an O vacancy near the interface of amorphous Al2O3 on amorphous SiO2, 2.1 Å into the amorphous Al2O3 from interface 1
functional: HISS
remark: one site in one model; a metastable level in HSE06; the same calculation in HSE06 missed its lab check
(+1/0) charge transition level above the a-Al2O3 VBM: 4.20 eV